Computed values

compound  space group  method  result
MnSiO3 clinopyroxene  -  r2SCAN+U  NN Si–O separation 1.60 angstrom; NN Mn–O separation 2.05 angstrom
MgNi2O3(O2)  Cmcm, no. 63  r²SCAN  first-neighbor distance r(O–O) 1.38 angstrom; NN Ni–O separation 1.87 angstrom; NN Mg–O separation 1.96 angstrom
PdSO3  C2/m, no. 12  r2SCAN+rVV10  NN S–O separation 1.51 angstrom; NN Pd–O separation 2.03 angstrom
calcium lanthanum manganese oxide Ca2LaMn2O7  Cmcm, no. 63  r²SCAN  NN Mn–O separation 1.86 angstrom; NN Ca–O separation 2.24 angstrom; NN La–O separation 2.46 angstrom
Sr14Sn3As12  R3  r2SCAN+rVV10  NN Sn–As separation 2.62 angstrom; NN Sr–As separation 3.08 angstrom
Sr2PdAl  R3m  r2SCAN+rVV10  NN Pd–Al separation 2.53 angstrom; NN Sr–Pd separation 3.31 angstrom; NN Sr–Al separation 3.33 angstrom
scandium sulfide Sc2S3  Fddd, no. 70  r²SCAN  NN Sc–S separation 2.56 angstrom
BaSrZn2  R3m  r2SCAN+rVV10  first-neighbor distance r(Zn–Zn) 2.63 angstrom; NN Sr–Zn separation 3.28 angstrom; NN Ba–Zn separation 3.41 angstrom
yttrium molybdenum telluride YMo6Te8  R-3, no. 148  r2SCAN+rVV10  first-neighbor distance r(Mo–Mo) 2.69 angstrom; NN Mo–Te separation 2.69 angstrom; NN Y–Te separation 2.97 angstrom
Mg-Ta-Ir compound MgTaIr2  I4/mmm, no. 139  r²SCAN  NN Mg–Ir separation 2.73 angstrom; NN Ta–Ir separation 2.73 angstrom
BiIn3S6  P21/m  r2SCAN+rVV10  NN In–S separation 2.51 angstrom; NN Bi–S separation 2.66 angstrom
VSbO2F6  P-1, no. 2  r2SCAN+rVV10  NN V–O separation 1.67 angstrom; NN V–F separation 1.71 angstrom; NN Sb–F separation 1.86 angstrom